Hf2NiAl [Pmm2] | r2SCAN | crystallographic density D_x: 10.55 g cm⁻³ | ⟨d_NN⟩: 2.688 Å | a-axis length: 3.279 Å | unit-cell edge length b: 4.492 Å | unit-cell parameter c: 4.728 Å | avg. 1NN shell distance (Hf site): 2.943 Å
Mg-Rh-Cu-In compound Mg3Rh2CuIn3 [P-62m, hexagonal] | r2SCAN | crystallographic density D_x: 7.264 g cm⁻³ | ⟨d_NN⟩: 2.730 Å | a-axis length: 7.550 Å | unit-cell parameter c: 3.180 Å | mean distance between the copper site and the 11 closest atoms: 2.803 Å